First-principles data

near-interface V_O for SiO2 on the polar c-plane faces of 4H-SiC, 3.5 Å into the amorphous SiO2 from interface 1, the Si face, (0001), of 4H-SiC against SiO2, total charge 0, reaction: Si-Si + NH3 → Si-NH2 + H-Si; r²SCAN + harmonic transition-state theory (remark: one path at one site in one model; the bonds that change differ from those named; more than one step, with one saddle converged; only H's modes are counted, with one too many at the saddle; no tunnelling; not checked against measurements); kinetic isotope effect on the forward rate, hydrogen over deuterium (at 125 °C): 1.0; kinetic isotope effect on the forward rate, hydrogen over deuterium (at 400 °C): 1.0; kinetic isotope effect on the reverse rate, hydrogen over deuterium (at 125 °C): 0.4; kinetic isotope effect on the reverse rate, hydrogen over deuterium (at 400 °C): 0.6